Simulation summary

the (10-10) ZrS2 surface (P-3m1) (1T polytype, 15.9 Å slab, relaxed in the 1×1 cell, cut between atomic planes 1.06 Å apart, with S outermost on both sides, for the S atom 2.24 Å below the outermost atom) was studied in r²SCAN+rVV10, where its outward displacement from the bulk site equals 0.06 Å, its lateral displacement from the bulk site equals 0.15 Å, its Bader charge equals -1.11 e and its shortest S-Zr distance equals 2.513 Å.

Within optB88-vdW on rev-vdW-DF2 geometries, an ordered monolayer of the thiol C11H25NS (R-SH → RS* + ½ H2, R = 11-aminoundecyl) on (100) face of bare copper (3.94 molecules per nm², 1 per cell) (remark: not checked against measurements; without the metal adatoms that real thiolates bind) is found to have a reaction energy per molecule (from the uncoated surface and the gas, negative if favourable) of -2.75 eV.

the reaction Rh(C2H4)2Cp(g) + 1/2 CH3OH(g) → Rh(s) + CpH(g) + 2 C2H4(g) + 1/2 HCHO(g) was studied in CCSD(T) with measured sublimation enthalpies, where its reaction enthalpy at 298 K equals 0.68 eV.

Within r²SCAN+rVV10, atomic helium (one atom) on freestanding 1L 1H-MoTe2 with one vacancy in the top Te sublayer (at the transition state for passing through) is found to have a widening of the opening (mean in-plane move of the nearest Te atoms away from the guest) of 0.23 Å, a largest displacement of an atom of the sheet of 0.28 Å, a deformation energy of the sheet of 0.89 eV, a net spin moment of 0.00 μB, a size of the largest atomic moment that opposes the main one (in its PAW sphere) of 1.02 μB and a size of the largest atomic moment (in its PAW sphere) of 1.04 μB.

oxygen interstitial near the heterointerface of an amorphous Al2O3 film on amorphous SiO2 (0.9 Å into the amorphous Al2O3 from interface 2, bonded to 4 Al at charge +2, bonded to 4 Al at charge -2) was studied in hybrid DFT (HSE06) (remark: one site in one model; a metastable level; the glass itself may hold the carrier; the defect moves or rebonds away from this site; not converged with the cell's size; an unsure charge correction; this method missed its lab check), where its transition level above valence band of amorphous Al2O3 (+2/+1) equals 0.52 eV, its transition level below conduction band of amorphous Al2O3 (+2/+1) equals 4.92 eV, its transition level above valence band of amorphous SiO2 (+2/+1) equals 1.01 eV and its transition level below conduction band of amorphous SiO2 (+2/+1) equals 6.47 eV.

Al(dmap)I2 adsorbed on Al-terminated NiAl(100) (dmap: 1-dimethylamino-2-propoxide) was studied in r²SCAN+rVV10//rev-vdW-DF2 (remark: the same calculation in rev-vdW-DF2 missed its lab check on binding energies; some starts fell apart, so it may be short-lived), where its harmonic free energy of adsorption at 10 Pa (200 °C) equals -1.60 eV, its harmonic free energy of adsorption at 10 Pa (300 °C) equals -1.30 eV and its harmonic free energy of adsorption at 10 Pa (400 °C) equals -1.00 eV.

Within RPBE//rev-vdW-DF2, the decomposition of chemisorbed or physisorbed RuCl3 to surface-bound RuCl2 and Cl on Al/Ru-terminated RuAl(110) is found to have an activation barrier from the adsorbed reactant of 0.05 eV.

Within transition-state theory on r²SCAN+rVV10, the reaction P=O + H2 → P(H)-OH of one molecule with one P=O bond in B/P co-doped amorphous silica (3 B and 2 P per 14 Si, Si28B6P4O75 supercell) (at one 1.45 Å bond picked for a low product, with the attacked P bonded to 4 O, and the double bond's O to 1 P) (remark: not checked against measurements; the glass is a bond-switching model; other bonds change too; no tunnelling or back reaction) is found to have a log10 of the prefactor in s⁻¹ (including the zero-point term, 25 °C) of 12.5, a log10 of the rate constant in s⁻¹ (once the molecule is beside the bond, 400 °C) of -0.7, a log10 of the rate per bond in s⁻¹ (in equilibrium with the gas at 1 bar, 400 °C) of -9.6, a log10 of the prefactor in s⁻¹ (including the zero-point term, 400 °C) of 12.3, a log10 of the rate constant in s⁻¹ (once the molecule is beside the bond, 900 °C) of 4.7 and a log10 of the rate per bond in s⁻¹ (in equilibrium with the gas at 1 bar, 900 °C) of -2.8.

an O vacancy with 2 N replacing 2 neighboring O near the a-SiO2/a-InGaZnO4 interface (model 2) (1.3 Å into the amorphous InGaZnO4 from interface 2) was studied in DFT (r2SCAN) (remark: one site in one model; the glass itself may hold the carrier; the defect moves or rebonds away from this site; includes a wider rearrangement of the stack; an unsure charge correction; the same calculation in HSE06 missed its lab check), where its transition level above valence band of amorphous InGaZnO4 (+6/+5) equals 0.64 eV and its transition level above valence band of amorphous InGaZnO4 (+5/0) equals 0.94 eV.

Within LAK on r²SCAN geometries, an O atom (bonded to 3 In and 1 Ga; 3.46 Å from the defect) at interstitial H (charge +1; as a hydroxyl; nearest metals Ga at 2.4 Å, Ga at 2.5 Å, In at 2.6 Å, In at 2.6 Å and In at 2.7 Å) in amorphous InGaO_x (In/Ga = 1/1) (remark: such values missed their lab check; a learned potential made the glass) is found to have a quadrupole coupling C_Q of ¹⁷O of 2.95 MHz.

Within RPBE at r²SCAN's lattice, a Hf substitutional on In adjacent to a N substitutional on O in cubic In2O3 (charge 0, C1 symmetry, local vibrational mode: the only one) (remark: its lab check passed, but had no case like this) is found to have a harmonic wavenumber of 715 cm-1.

Within ωB97M-V/SMD//B3LYP-D4, the oxidation by H2O2(aq) combined with H3O⁺ of the indium-phosphorus bond in the In(OH)2(H2O)-PH2 cluster used to model InP (3 further explicit waters, etchant at 1 mol/L, its parts already together, multistep oxidation) (remark: this method missed its lab check; probably too high, as this functional overestimates saddles with a long O-O bond; includes the metal's uptake of water; the metal may hold too few waters) is found to have a Gibbs energy of the first transition state relative to the separated reactants (P-O forms, O-O breaks and 2 H transfers, 25 °C) of 47.9 kJ/mol.

A surface F atom (bonded to 2 Hf; 1.6 Å below the adsorbate-free surface's top heavy atom) beside reacted F2 (split into 2 × F (on Hf)) on amorphous HfO2 bearing 6.7 fluorine atoms per square nanometer (coverage 0.84 per nm²) was studied in r²SCAN on r²SCAN+rVV10 geometries (remark: one small patch, and a learned potential made the glass; the surface is metastable, as it has a lower form; other products may be lower), where its Bader charge of F (ground state) equals -0.74 e and its Bader charge of F (with the core hole, counting its charge) equals 0.00 e.

Within LAK on r²SCAN geometries, V-substituted Si3Ge (P-4m2, 2.08% of Si atoms replaced, dopant density 7.5×10²⁰ cm⁻³) (ordered alloy, periodic array of neutral dopants, site beside 2 Si and 2 Ge, at the undoped r2SCAN lattice, site symmetry mm2, no spin-orbit coupling) (remark: not checked against measurements; another form is close in energy, and other methods may prefer it; other states lie between the host-like edges) is found to have a calculated change in the band gap on doping (between the host-like band edges) of 0.214 eV.

Within PBEsol on HSE06 geometries, a substitutional Ru atom in Ge-I (at the measured lattice, charge -1, spin 1/2, about C3v symmetry, nucleus: Ru with 4 Ge at 2.34 to 2.37 Å, part of the defect and with the most spin) (remark: sensitive to the k-mesh) is found to have a net spin on the atom (in its Voronoi cell) of 0.191 electrons.

the reaction Al(C2H5)2(Cp)* → Al(C2H5)(Cp)* + C2H5* on Al/Cu-terminated η2-CuAl(001) (axes b < c < a) was studied in harmonic transition-state theory on rev-vdW-DF2 (remark: this method missed its lab check on barriers), where its log10 of the backward rate constant in s⁻¹ (300 °C, per site at unit coverages) equals 8.8 and its log10 of the reaction probability per collision from the gas (300 °C) equals 0.0.

gaseous CdMe2 (name: dimethylcadmium) was studied in G0W0@ωB97X-D3(BJ)//ωB97X-D3(BJ), where its binding energy of occupied level 1 (counted from the highest, with levels of like energy grouped) equals 9.1 eV.

The adsorbed product of the step O-AlEt2* + H2O → O-AlEt(OH)* + C2H6 (earlier: AlEt3 monomer binds at O-H and loses Et as C2H6) on amorphous InGaZnO4 with 6.9 OH per nm² (coverage 0.86 per nm²) was studied in r²SCAN on r²SCAN+rVV10 geometries (remark: one small patch, and a learned potential made the glass; the surface is metastable, as it has a lower form; the product may have lower forms), where its shift of the vacuum level by the adsorbate (relative to the adsorbate-free surface) equals 0.48 eV.

the gas-phase WH(O)2Cl···AlH3 adduct formed prior to ligand exchange to WH2(O)2 and AlH2Cl (singlet) was studied in PBE0-D3(BJ)//ωB97X-D3(BJ) (remark: not checked against measurements), where its enthalpy at 298 K relative to the separated reactants equals -120.1 kJ/mol.

A Mg substitutional on Al adjacent to a Si substitutional on Al in rhombohedral perovskite LaAlO3 (charge 0, C1 symmetry) was studied in HSE06 at r²SCAN's lattice, where its mean distance from Si to 2 O neighbours (for the defect's Si) equals 1.775 Å.

An ordered monolayer of the phosphonic acid C12H24F3O3P (R-PO(OH)2 → RPO3H* + H*, R = 12,12,12-trifluorododecyl, H* on a surface anion) on bare rutile SnO2(110) (3.11 molecules per nm², 2 per cell) was studied in rev-vdW-DF2 (remark: this kind of calculation missed its lab check; sensitive to the slab's thickness; a proton has passed between the heads, so the equation gives their average form), where its monolayer thickness (from the uncoated surface's top atom to the molecules', not counting H) equals 11.6 Å.

Within r²SCAN molecular dynamics, the Ga primary knock-on atom (PKA) in GaSb (F-43m) (bonded to 4 Sb, 144-atom cell at 0 K, kicked along [-1 0.15 0.55], 46° from pointing at a bonded neighbour, on a line that passes 1.2 Å from the Sb atom 4.9 Å ahead, one trajectory after a recoil of 27.1 eV) is found to have a number of vacant Ga sites left of 0.00, a number of vacant Sb sites left of 1, a number of atoms left out of place (interstitial, shifted or on another element's site) of 2, a number of atoms that took a like atom's site of 0.00 and a final distance of the struck atom from its site of 0.1 Å.

A Ba substitutional on Al in ordered In0.25Al0.75As (P-43m) (an ordered alloy, with the pure elements as reservoirs) was studied in r²SCAN with HSE06 band edges (remark: not converged with the cell's size; not checked against measurements), where its formation energy with Fermi level in mid gap equals 1.42 eV and its most stable charge with Fermi level in mid gap equals -1 e.

Within HSE06+D3(BJ), V_O + H near the interface of amorphous HfO2 on single-layer MoS2 (1.1 Å into the amorphous HfO2 from interface 1) (remark: one site in one model; one charge is only metastable; includes a wider rearrangement of the stack; its depth differs with its charge; this method missed its lab check) is found to have a transition level above valence band of monolayer MoS2 (+1/-2) of 2.44 eV, a transition level above valence band of monolayer MoS2 (-1/-2) of 2.38 eV and a transition level above valence band of monolayer MoS2 (-2/-3) of 2.81 eV.

Interstitial Pt in wurtzite AlN (P63mc) (neutral, averaged over directions) was studied in HSE06 (partly with r²SCAN force constants) + T-matrix and Boltzmann transport (remark: the same calculation in r2SCAN missed its lab check; rough, as it's largely extrapolated to long waves), where its lattice thermal conductivity at 300 K (1e21 defects/cm³) equals 16.8 W/(m K).

Within G₀W₀@r²SCAN + r²SCAN+rVV10 relaxation energies, a Nb substitutional on Al in ordered In0.75Al0.25As (P-43m) (an ordered alloy) (remark: spin-orbit coupling matters here, and is left out; less sure for a partly filled d or f shell; a charge may not be stable; not converged with the cell's size; not checked against measurements) is found to have a transition level above valence band (+2/+1) of 0.45 eV.

Within PBEsol ΔSCF on r²SCAN+rVV10 geometries, a C atom (bonded to O and Co, and to 3 Ir of the surface) of intact adsorbed Co(CO)3(NO) on Ir(111), with a quarter layer of O in fcc hollows (2×2) (coverage 0.98 per nm²) (remark: not checked against measurements; partly dissociated, with a bond stretched by over 18%; at best metastable, as a reacted form is lower) is found to have a core-level C 1s binding-energy shift (relative to C bonded to O and Co in gaseous Co(CO)3(NO), after adding the adsorbate-free surface's work function) of -2.70 eV.

An O atom (bonded to 4 In at 2.12 to 2.27 Å) (the higher in coupling of 2 such) in non-crystalline In–Ga–Zn oxide with [In]:[Ga]:[Zn] = 10:1:1 (defect-free, quenched sample 7) was studied in LAK on r²SCAN geometries (remark: such values missed their lab check; a learned potential made the glass), where its quadrupole coupling C_Q of ¹⁷O equals -1.93 MHz.

wurtzite GaN with Be on 16.7% of the cation sites and Hf on 16.7% of the cation sites (stress-free, one quasi-random Ga32Be8Hf8N48 cell, single domain) was studied in hybrid DFT (HSE06) (remark: the same calculation in r2SCAN+rVV10 missed its lab check), where its piezoelectric constant d33 equals 10.1 pm/V, its piezoelectric constant d31 equals -3.8 pm/V, its piezoelectric constant d15 equals -1.6 pm/V and its piezoelectric constant d33,f of a clamped film (along c) equals 6.78 pm/V.

gaseous Nb(NtBu)(OH)3 (name: (tert-butylimido)trihydroxoniobium) was studied in binary-encounter-Bethe (BEB) theory on G0W0 levels//ωB97X-D3(BJ) (remark: not checked against measurements), where its total electron-impact ionization cross section at 70 eV equals 24.6 Å², its total electron-impact ionization cross section at 100 eV equals 24.4 Å², its total electron-impact ionization cross section at 200 eV equals 19.8 Å², its total electron-impact ionization cross section at 500 eV equals 11.9 Å² and its total electron-impact ionization cross section at 1000 eV equals 7.27 Å².

Within r²SCAN ΔSCF on r²SCAN+rVV10 geometries, a Ga atom (in C4H12GaN2; bonded to 2 N, and to 2 O of the surface) of the adsorbed product of the step O-H* + Ga(NMe2)3 → O-Ga(NMe2)2* + HNMe2 on hydroxylated wurtzite ZnO(0001) surface with 5.6 OH per nm² in bridge sites (coverage 0.92 per nm²) (remark: its lab check passed, but had no case like this; the slab has an unscreened polarization field; the slab's own field lowers the top's lines by roughly 0.2 eV against the substrate's; its calibration, in a metal, may not carry over; the product may have lower forms) is found to have a core-level Ga 2p3/2 binding energy (from the vacuum level of the adsorbate-free surface, calibrated to one measured line) of 1119.63 eV.

Within DFT (r2SCAN), a Ga atom (bonded to 4 O; 3.60 Å from the defect) at an O vacancy (charge 0; the missing O was bonded to 1 Ga and 3 Zn; nearest metals Zn at 1.7 Å, Zn at 1.7 Å, Zn at 1.9 Å, Ga at 2.1 Å and Ga at 3.3 Å) in amorphous In-Ga-Zn oxide (In:Ga:Zn = 1:3:6) (remark: such values missed their lab check; a learned potential made the glass) is found to have a quadrupole coupling C_Q of ⁷¹Ga of 9.3 MHz and a field-gradient asymmetry η of 0.41.